Task: estimate the RPBE result for diffusion of the Ni vacancy along the Σ5 (210)[001] symmetric tilt grain boundary in CsCl-type NiAl (remark: not checked against measurements).
Answer: segregation energy from the same defect in bulk NiAl (negative if bound) -0.05 eV